DFT results

Calculations on MgPd2Cu (No. 225) with GGA-PBEsol yield a volume per atom of 14.0 A^3/atom.